Calculated properties

[revPBE] Ba5Ge3H [I4/mcm] (remark: doubtful): electronic density of states near the Fermi level (within about 0.4 eV) = 0.477 states/eV per atom
[r2SCAN] tetragonal Ca₃Cu₂O₄Cl₂ [I4/mmm], +2.4% uniaxial strain along [001]: electronic density of states near the Fermi level (within about 0.4 eV) = 0.136 states/eV per atom, strain energy per atom = 0.906 meV atom⁻¹, uniaxial stress (+ tensile, − compressive) = 0.726 GPa
[LDA] trigonal ordered Si₁.₅Ge₀.₅C [P3m1]: electronic density of states near the Fermi level (within about 0.4 eV) = 0.245 states/eV per atom
[LDA] orthorhombic Sc₂Mo₄Al₃C₃ [Cmcm], +1.6% biaxial strain in the (001) plane, other dimensions held: electronic density of states near the Fermi level (within about 0.4 eV) = 0.592 states/eV per atom
[r2SCAN] trigonal MnFe₅Se₆ [P3̄m1]: electronic density of states near the Fermi level (within about 0.4 eV) = 0.683 states/eV per atom, spin polarization near EF = -10.18 %, maximum spin magnetic moment on a single atom = 3.760 μB
[GFN1-xTB (tight binding)] spinel LiTi2O4 [Fd-3m], -1.5% biaxial strain in the (001) plane: electronic density of states near the Fermi level (within about 0.4 eV) = 0.493 states/eV per atom, strain energy per atom = 1.997 meV atom⁻¹, average of the two in-plane principal stresses (tension taken as positive) = -2.885 GPa
[PBEsol] WGeSi [C2/m], +1.2% biaxial strain in the (010) plane: electronic density of states near the Fermi level (within about 0.4 eV) = 0.215 states/eV per atom, strain energy per atom = 5.733 meV atom⁻¹, average of the two in-plane principal stresses (tension taken as positive) = 5.247 GPa
[WC] orthorhombic Ag₂Nb₃S₆Te [Amm2]: electronic density of states near the Fermi level (within about 0.4 eV) = 0.389 states/eV per atom
[PBE] Nb4Ni3P8 [P-4m2]: electronic density of states near the Fermi level (within about 0.4 eV) = 0.415 states/eV per atom
[r2SCAN] cubic ordered CuSnAs₀.₂₅P₀.₇₅ [P4̄3m]: electronic density of states near the Fermi level (within about 0.4 eV) = 0.272 states/eV per atom
[r2SCAN] Li2Mn3GaO8 [R-3m]: electronic density of states near the Fermi level (within about 0.4 eV) = 0.215 states/eV per atom, spin polarization near EF = -64.39 %, maximum spin magnetic moment on a single atom = 2.565 μB
[LDA] monoclinic As₂I₂F₁₁ [C2]: electronic density of states near the Fermi level (within about 0.4 eV) = 0.147 states/eV per atom
[r2SCAN] trigonal ordered W₀.₅Mo₀.₅N [P3m1]: electronic density of states near the Fermi level (within about 0.4 eV) = 0.361 states/eV per atom
[LDA] hexagonal ordered MnSn₀.₅Si₀.₅ [P6̄m2] (remark: doubtful): electronic density of states near the Fermi level (within about 0.4 eV) = 0.833 states/eV per atom, spin polarization near EF = 27.88 %
[PBE] monoclinic NiVTe₄ [P2₁/m]: electronic density of states near the Fermi level (within about 0.4 eV) = 0.565 states/eV per atom
[TPSS] hexagonal V₄InC₃ [P6₃/mmc]: electronic density of states near the Fermi level (within about 0.4 eV) = 0.462 states/eV per atom
[PBEsol] tetragonal V₂H [I4₁/amd], +2% biaxial strain in the (100) plane: electronic density of states near the Fermi level (within about 0.4 eV) = 0.744 states/eV per atom
[r2SCAN] InGaTeSe [P2/m], +0.8% uniaxial strain along [001]: electronic density of states near the Fermi level (within about 0.4 eV) = 0.343 states/eV per atom, strain energy per atom = 0.196 meV atom⁻¹, uniaxial stress (+ tensile, − compressive) = 0.371 GPa
[LDA] tetragonal ScCo₄Al₈ [I4/mmm], -0.8% biaxial strain in the (110) plane: electronic density of states near the Fermi level (within about 0.4 eV) = 0.655 states/eV per atom
[revPBE] cubic Fe₃AlH [Pm3̄m], spins ferromagnetic: electronic density of states near the Fermi level (within about 0.4 eV) = 0.723 states/eV per atom, spin polarization near EF = -66.03 %, maximum spin magnetic moment on a single atom = 2.047 μB
[PBEsol] hexagonal NbWCo₄ [P6̄m2], +1.2% shear strain between [0001] and [1-100]: electronic density of states near the Fermi level (within about 0.4 eV) = 1.486 states/eV per atom, strain energy per atom = 0.512 meV atom⁻¹, shearing stress = 1.138 GPa
[PBE] NiCo2S4 [Fd-3m]: electronic density of states near the Fermi level (within about 0.4 eV) = 0.531 states/eV per atom
[PBE+D3(BJ)] MoReS3Se [P3m1]: electronic density of states near the Fermi level (within about 0.4 eV) = 0.438 states/eV per atom, spin polarization near EF = 7.75 %, maximum spin magnetic moment on a single atom = 0.310 μB
[PBEsol] cubic ZnMn₂Se₄ [Fd3̄m]: electronic density of states near the Fermi level (within about 0.4 eV) = 0.464 states/eV per atom, spin polarization near EF = 51.32 %, maximum spin magnetic moment on a single atom = 3.658 μB